DFT results

clean Cu(111) surface, Al atom (in C2H6Al; bonded to 2 C, and to 3 Cu of the surface) of the adsorbed product of the step AlMe3 → AlMe2* + Me*, adsorbate coverage of 1.14 per nm²; r2SCAN+rVV10 (remark: the product may have lower forms); bond length Al-C 1.97 Å; shortest bond length Al-Cu (to the surface) 2.49 Å; longest bond length Al-Cu (to the surface) 2.83 Å; height above the adsorbate-free surface's top heavy atom 2.1 Å